Compound & Space group & Theory & D_calc [g/cc] & Formation energy ΔEcp relative to the most competing phases [meV atom⁻¹] & Cohesive energy Ec [eV per atom] & N(EF) [per eV per atom] \\
\hline
NaLi4 & R-3m & r2SCAN & 0.69 & 35 & 1.44 & 0.45 \\
SrNbN2 & P4/nmm & r2SCAN & 5.47 & 153 & 5.60 & 0.66 \\